Computed values

Calculations on MgAl2GeN4 (space group I-42m) with hybrid DFT (HSE06) yield a lattice thermal conductivity along a at 300 K by the Boltzmann equation in HSE06 of 94.05 W/(m K), a lattice thermal conductivity along b at 300 K by the Boltzmann equation in HSE06 of 94.05 W/(m K), a lattice thermal conductivity along c at 300 K by the Boltzmann equation in HSE06 of 90.46 W/(m K), a free path beyond which half of the heat is carried at 300 K by the Boltzmann equation in HSE06 of 190.4 nm, a mean lattice thermal conductivity with one isotope of each element at 300 K by the Boltzmann equation in HSE06 of 105.02 W/(m K) and a share of the heat-carrying phonons' scattering that is by four-phonon collisions at 300 K by the Boltzmann equation in HSE06 of 1.5 %.
Calculations on gittinsite (CaZrSi2O7) with hybrid DFT (HSE06) yield a lattice thermal conductivity along a at 300 K by the Boltzmann equation in HSE06 of 3.36 W/(m K), a lattice thermal conductivity along b at 300 K by the Boltzmann equation in HSE06 of 2.65 W/(m K), a lattice thermal conductivity along c at 300 K by the Boltzmann equation in HSE06 of 4.13 W/(m K), a free path beyond which half of the heat is carried at 300 K by the Boltzmann equation in HSE06 of 7.1 nm, a mean lattice thermal conductivity with one isotope of each element at 300 K by the Boltzmann equation in HSE06 of 3.37 W/(m K) and a share of the heat-carrying phonons' scattering that is by four-phonon collisions at 300 K by the Boltzmann equation in HSE06 of 20.5 %.
With hybrid DFT (HSE06), we obtain for ilmenite-type zinc metagermanate (space group R-3) a lattice thermal conductivity along a at 300 K by the Boltzmann equation in HSE06 of 10.17 W/(m K), a lattice thermal conductivity along b at 300 K by the Boltzmann equation in HSE06 of 10.17 W/(m K), a lattice thermal conductivity along c at 300 K by the Boltzmann equation in HSE06 of 6.38 W/(m K), a free path beyond which half of the heat is carried at 300 K by the Boltzmann equation in HSE06 of 37.5 nm, a mean lattice thermal conductivity with one isotope of each element at 300 K by the Boltzmann equation in HSE06 of 9.05 W/(m K) and a share of the heat-carrying phonons' scattering that is by four-phonon collisions at 300 K by the Boltzmann equation in HSE06 of 10.3 %.
With hybrid DFT (HSE06), we obtain for Nd2MgSnO6 (space group P21/c) a lattice thermal conductivity along a at 300 K by the Boltzmann equation in HSE06 of 5.10 W/(m K), a lattice thermal conductivity along b at 300 K by the Boltzmann equation in HSE06 of 4.41 W/(m K), a lattice thermal conductivity along c at 300 K by the Boltzmann equation in HSE06 of 4.85 W/(m K), a free path beyond which half of the heat is carried at 300 K by the Boltzmann equation in HSE06 of 62.6 nm, a mean lattice thermal conductivity with one isotope of each element at 300 K by the Boltzmann equation in HSE06 of 4.81 W/(m K) and a share of the heat-carrying phonons' scattering that is by four-phonon collisions at 300 K by the Boltzmann equation in HSE06 of 6.5 %.
Calculations on germanium(IV) selenide (GeSe2) (space group I-42d) with hybrid DFT (HSE06) yield a lattice thermal conductivity along a at 300 K by the Boltzmann equation in HSE06 of 3.59 W/(m K), a lattice thermal conductivity along b at 300 K by the Boltzmann equation in HSE06 of 3.59 W/(m K), a lattice thermal conductivity along c at 300 K by the Boltzmann equation in HSE06 of 4.45 W/(m K), a free path beyond which half of the heat is carried at 300 K by the Boltzmann equation in HSE06 of 32.1 nm, a mean lattice thermal conductivity with one isotope of each element at 300 K by the Boltzmann equation in HSE06 of 4.00 W/(m K) and a share of the heat-carrying phonons' scattering that is by four-phonon collisions at 300 K by the Boltzmann equation in HSE06 of 18.3 %.
With hybrid DFT (HSE06), we obtain for ZnGaAsS (space group R3m) a lattice thermal conductivity along a at 300 K by the Boltzmann equation in HSE06 of 20.15 W/(m K), a lattice thermal conductivity along b at 300 K by the Boltzmann equation in HSE06 of 20.15 W/(m K), a lattice thermal conductivity along c at 300 K by the Boltzmann equation in HSE06 of 19.64 W/(m K), a free path beyond which half of the heat is carried at 300 K by the Boltzmann equation in HSE06 of 200.5 nm, a mean lattice thermal conductivity with one isotope of each element at 300 K by the Boltzmann equation in HSE06 of 20.53 W/(m K) and a share of the heat-carrying phonons' scattering that is by four-phonon collisions at 300 K by the Boltzmann equation in HSE06 of 9.6 %.
Calculations on ZnAl2GeN4 (space group I-42m) with hybrid DFT (HSE06) yield a lattice thermal conductivity along a at 300 K by the Boltzmann equation in HSE06 of 83.40 W/(m K), a lattice thermal conductivity along b at 300 K by the Boltzmann equation in HSE06 of 83.40 W/(m K), a lattice thermal conductivity along c at 300 K by the Boltzmann equation in HSE06 of 75.46 W/(m K), a free path beyond which half of the heat is carried at 300 K by the Boltzmann equation in HSE06 of 330.9 nm, a mean lattice thermal conductivity with one isotope of each element at 300 K by the Boltzmann equation in HSE06 of 88.78 W/(m K) and a share of the heat-carrying phonons' scattering that is by four-phonon collisions at 300 K by the Boltzmann equation in HSE06 of 2.5 %.
Calculations on Eu3Si6O9N4 (space group P3) with hybrid DFT (HSE06) (remark: without scattering by spins, k-mesh untested) yield a lattice thermal conductivity along a at 300 K by the Boltzmann equation in HSE06 of 2.33 W/(m K), a lattice thermal conductivity along b at 300 K by the Boltzmann equation in HSE06 of 2.33 W/(m K), a lattice thermal conductivity along c at 300 K by the Boltzmann equation in HSE06 of 1.45 W/(m K), a mean lattice thermal conductivity with one isotope of each element at 300 K by the Boltzmann equation in HSE06 of 2.05 W/(m K) and a lattice thermal conductivity in its best direction at 300 K by the Boltzmann equation in HSE06 of 2.33 W/(m K).
With hybrid DFT (HSE06), we obtain for Al3O3N (space group R-3m) a lattice thermal conductivity along a at 300 K by the Boltzmann equation in HSE06 of 40.28 W/(m K), a lattice thermal conductivity along b at 300 K by the Boltzmann equation in HSE06 of 40.28 W/(m K), a lattice thermal conductivity along c at 300 K by the Boltzmann equation in HSE06 of 44.33 W/(m K), a free path beyond which half of the heat is carried at 300 K by the Boltzmann equation in HSE06 of 100.2 nm, a mean lattice thermal conductivity with one isotope of each element at 300 K by the Boltzmann equation in HSE06 of 41.67 W/(m K) and a share of the heat-carrying phonons' scattering that is by four-phonon collisions at 300 K by the Boltzmann equation in HSE06 of 3.0 %.
With hybrid DFT (HSE06), we obtain for TiSn2O6 (space group P42/mnm) a lattice thermal conductivity along a at 300 K by the Boltzmann equation in HSE06 of 17.16 W/(m K), a lattice thermal conductivity along b at 300 K by the Boltzmann equation in HSE06 of 17.16 W/(m K), a lattice thermal conductivity along c at 300 K by the Boltzmann equation in HSE06 of 20.95 W/(m K), a free path beyond which half of the heat is carried at 300 K by the Boltzmann equation in HSE06 of 60.1 nm, a mean lattice thermal conductivity with one isotope of each element at 300 K by the Boltzmann equation in HSE06 of 18.87 W/(m K) and a share of the heat-carrying phonons' scattering that is by four-phonon collisions at 300 K by the Boltzmann equation in HSE06 of 4.0 %.
Calculations on MgHgZn2S4 (space group I-42m) with hybrid DFT (HSE06) yield a lattice thermal conductivity along a at 300 K by the Boltzmann equation in HSE06 of 5.13 W/(m K), a lattice thermal conductivity along b at 300 K by the Boltzmann equation in HSE06 of 5.13 W/(m K), a lattice thermal conductivity along c at 300 K by the Boltzmann equation in HSE06 of 4.38 W/(m K), a free path beyond which half of the heat is carried at 300 K by the Boltzmann equation in HSE06 of 164.1 nm, a mean lattice thermal conductivity with one isotope of each element at 300 K by the Boltzmann equation in HSE06 of 4.98 W/(m K) and a share of the heat-carrying phonons' scattering that is by four-phonon collisions at 300 K by the Boltzmann equation in HSE06 of 20.6 %.
Calculations on monazite-type lanthanum orthoarsenate with hybrid DFT (HSE06) yield a lattice thermal conductivity along a at 300 K by the Boltzmann equation in HSE06 of 2.76 W/(m K), a lattice thermal conductivity along b at 300 K by the Boltzmann equation in HSE06 of 2.34 W/(m K), a lattice thermal conductivity along c at 300 K by the Boltzmann equation in HSE06 of 2.55 W/(m K), a free path beyond which half of the heat is carried at 300 K by the Boltzmann equation in HSE06 of 12.4 nm, a mean lattice thermal conductivity with one isotope of each element at 300 K by the Boltzmann equation in HSE06 of 2.46 W/(m K) and a share of the heat-carrying phonons' scattering that is by four-phonon collisions at 300 K by the Boltzmann equation in HSE06 of 9.8 %.